Calculated properties

1. MgCd2Se3 (#44): G₀W₀@r2SCAN theoretical direct–fundamental quasiparticle gap difference (G₀W₀, electron–hole interaction neglected) 0.00 eV